With PBEsol, we obtain for Ge2Sb2Se5 in Cm an average volume per atom of 25.2 Å^3/atom.

Calculations on SrCaO2 in P-6m2 (+2% uniaxial strain along [1-100], other dimensions held) with PBEsol yield a direction-averaged hole mass m_h (harmonic mean) of 0.783 m_e, an E_strained − E_unstrained of 2.854 meV per atom and a uniaxial stress (+ tensile, − compressive) of 3.280 GPa.

With WC, we obtain for InGaS2 in P4/mmm a density of states N(E) averaged over approximately E_F ± 0.2 eV of 0.376 states/eV per atom.

With rev-vdW-DF2, we obtain for W4S7Se in P3m1 (-1% uniaxial strain along [11-20]) (remark: doubtful) an average electron effective mass of 0.57 m_e.

With PBE, we obtain for Co2PtPd in Pmmm (no spin) an average volume per atom of 13.0 Å^3/atom.

Calculations on Ti2TaMo3 in Cmmm with PBEsol yield a density of states N(E) averaged over approximately E_F ± 0.2 eV of 1.083 states/eV per atom.

With HSEsol, we obtain for Rb2NiTe2 in Immm (+1.5% shear strain between [100] and [010]) a calculated direct band gap of 2.130 eV.

As measured, Nb2O5 (phase not stated) has a formation enthalpy of -455.2 kcal/mol (298 K, combustion calorimetry). With PBE, we obtain for Nb2O5 in I4/mmm an E_f of -2.61 eV atom⁻¹.

With PBE, we obtain for PbCdS2 in I4/mcm (on the lattice of PbZnS2) an average nearest-neighbor distance of 2.697 Å and an average distance from the Cd site to its 4 nearest neighbors of 2.563 Å.

With EAM (force field), we obtain for FePdNiPt in P4/mmm an average volume per atom of 13.0 Å^3/atom.

Calculations on Ni2InSn in P4mm (at 4 GPa) with vdW-DF yield an average volume per atom of 17.1 Å^3/atom.

With PBE, we obtain for NaLiTaNbO6 in R3 (+1% uniaxial strain along [1-100]) an average electron effective mass of 1.08 m_e.